Simulation summary

[RPBE] Σ5 (310)[001] symmetric tilt grain-boundary diffusion of interstitial F in CsCl-type NiAl (remark: not checked against measurements): Em along [001] = 0.67 eV
[PBEsol on r²SCAN geometries] TaN (space group P-6m2), vacancy-assisted Sn migration, on N's site, paired with a vacancy of N (remark: not checked against measurements; a structure wasn't relaxed in its final electronic state; activation energies built on it missed their lab check): migration barrier within the (001) plane = 4.34 eV, upper-bound activation energy for migration in three dimensions = 5.70 eV, highest saddle-point energy for solute jumps, relative to the most stable solute–vacancy pair = 3.60 eV
[DFT (PBEsol)] diffusion of the pair of substitutional Zn and a vacancy on Si sites along the (131) twin boundary in C54 TiSi2, with a the shortest axis and c the longest (remark: not checked against measurements): Em along [10-1] = 1.42 eV, Em in the plane, perpendicular to [10-1] = 1.81 eV, minimum migration barrier over directions, relative to the bulk value = 0.50 eV, migration barrier in the easiest direction minus the bulk's, plus the segregation energy = -1.16 eV
[r2SCAN meta-GGA] diffusion of the pair of substitutional Cu and a vacancy on Al sites along the Σ11 (113)[1-10] symmetric tilt grain boundary in L12 Al3Sc (remark: not checked against measurements; a lower path may exist): Em along [1-10] = 0.90 eV, Em along [33-2] = 1.35 eV, minimum migration barrier over directions, relative to the bulk value = -0.25 eV, migration barrier in the easiest direction minus the bulk's, plus the segregation energy = -0.17 eV
[r2SCAN meta-GGA] diffusion of the pair of substitutional Al and a vacancy on Si sites along the (112)[1-10] symmetric tilt grain boundary in C11b MoSi2 (remark: not checked against measurements): Em along [1-10] = 1.74 eV, Em along [11-1] = 2.51 eV, minimum migration barrier over directions, relative to the bulk value = 1.14 eV, migration barrier in the easiest direction minus the bulk's, plus the segregation energy = -0.66 eV
[RPBE] diffusion of the pair of substitutional B and a vacancy on Si sites along the (112)[1-10] symmetric tilt grain boundary in C11b WSi2 (remark: not checked against measurements; a lower path may exist): Em along [11-1] = 2.65 eV, minimum migration barrier over directions, relative to the bulk value = 2.01 eV, migration barrier in the easiest direction minus the bulk's, plus the segregation energy = -0.93 eV
[PBEsol on r²SCAN geometries] HfC (space group Fm-3m), Cr hopping between interstitial positions (remark: not checked against measurements): Em (3D) = 1.27 eV, solution energy at the highest saddle point, relative to bulk Cr = 8.29 eV
[r2SCAN meta-GGA] V₂AlC (space group P6₃/mmc), Ni hopping between interstitial positions (remark: not checked against measurements): migration barrier within the (001) plane = 0.76 eV, upper-bound activation energy for migration in three dimensions = 6.18 eV, solution energy at the highest saddle point, relative to bulk Ni = 2.20 eV